DFT results

1. hcp nickel (P6₃/mmc, hexagonal), (101̄1) surface plane, 5.6 Å film: PBEsol net magnetic moment 0.7 μB/atom
2. trigonal Co₂PtNiCu₄ (P3m1, trigonal), (112̄0) surface plane, 5.1 Å film: optB88-vdW net magnetic moment 0.5 μB/atom
3. FePtPdNi (I-4m2), (100) surface, 7.6 Å film: PBEsol net magnetic moment 1.2 μB/atom
4. hexagonal Ti₂PtAl₃ (P6₃/mmc, hexagonal), (101̄0) surface plane, 8.9 Å film: PBEsol net magnetic moment 0.1 μB/atom
5. tetragonal MnRh₂Sb (I4/mmm, tetragonal), (100) surface plane, 6.1 Å film: r²SCAN net magnetic moment 1.1 μB/atom
6. orthorhombic Ti₆MoCo₅ (Immm, orthorhombic): r²SCAN net magnetic moment 0.3 μB/atom
7. CoAgAl2 (P-3m1): PBEsol net magnetic moment 0.2 μB/atom
8. Ba₂CuP₂O₈, (001) surface slab, about 13 Å thick, with Se for the outermost O: EV93 net magnetic moment 0.1 μB/atom
9. monoclinic PdNi₃ (C2/m, monoclinic), (010) surface plane, 3.9 Å film: r²SCAN net magnetic moment 0.7 μB/atom
10. Co3Cu (P-6m2): PBEsol net magnetic moment 1.1 μB/atom
11. TlFeBr4 (Pnna), (001) surface, 5.1 Å film: HSE06 (remark: not the ground state) net magnetic moment 0.8 μB/atom
12. orthorhombic PuAl₄ (Imma, orthorhombic): r2SCAN+SOC (remark: not the ground state) net magnetic moment 1.0 μB/atom
13. CeSb (Fm-3m), (001) surface, 12.5 Å film: PBEsol+SOC net magnetic moment 0.4 μB/atom
14. hexagonal Zr₃CoAl₃Sn₂ (P6̄2m, hexagonal), (101̄0) surface plane, 6.0 Å film: HSEsol net magnetic moment 0.0 μB/atom
15. Ni5Cu (P-6m2), (11-20) surface, 4.9 Å film: PBEsol net magnetic moment 0.5 μB/atom
16. monoclinic HoH₂O₂Cl (P2₁/m, monoclinic): PBEsol+U net magnetic moment 0.7 μB/atom
17. monoclinic MgV₂Cl₆ (C2/m, monoclinic), isolated sheet, 2 layers: r²SCAN (remark: not the ground state) net magnetic moment 0.7 μB/atom
18. In2MnNiO6 (P21/c), (010) surface, 8.0 Å film: PBEsol+U net magnetic moment 0.5 μB/atom
19. MnFe₃PtPd, (110) surface slab, about 8 Å thick (on the ordered crystal's own axes): HSE06 net magnetic moment 2.4 μB/atom
20. rhombohedral MgFe₆Ge₄ (R3̄m, rhombohedral), (0001) surface plane, 13.0 Å film: PBEsol net magnetic moment 0.9 μB/atom
21. orthorhombic V₂TiO₅ (Cmcm, orthorhombic), (001) surface plane, 14.6 Å film: r²SCAN net magnetic moment 0.5 μB/atom
22. monoclinic RbCaVI₂Cl₄ (C2, monoclinic): HSE06 net magnetic moment 0.2 μB/atom
23. LuVO3 (Pnma), (001) surface, 5.1 Å film: rMS-RPBEl net magnetic moment 0.4 μB/atom
24. Mn₂FeGe, (110) surface slab, about 8 Å thick, with Re for the outermost Mn: PBEsol (remark: doubtful) net magnetic moment 0.3 μB/atom
25. RuCoNi (C2/m), (100) surface, 15.7 Å film: PBEsol net magnetic moment 0.4 μB/atom
26. CrPd4Au4 (I4/mmm), (110) surface, 11.9 Å film: PBEsol (remark: not the ground state) net magnetic moment 0.4 μB/atom
27. LaPdMnGe2 (I-4m2), (100) surface, 8.5 Å film: PBEsol net magnetic moment 0.6 μB/atom
28. tetragonal FeSb₂O₆ (P4₂/mnm, tetragonal), (100) surface plane, 9.4 Å film: N12 net magnetic moment 0.5 μB/atom
29. tetragonal PuOs₂Si₂ (I4/mmm, tetragonal): r²SCAN net magnetic moment 1.1 μB/atom
30. orthorhombic copper(II) pyrovanadate (Fdd2, orthorhombic), (010) surface plane, 10.2 Å film: HSE06 (remark: not the ground state) net magnetic moment 0.2 μB/atom
31. cubic Co₃Pd (Pm3̄m, cubic): PBEsol+SOC net magnetic moment 1.4 μB/atom
32. Cu2NiSiO5 (C2/m): M06-SX net magnetic moment 0.4 μB/atom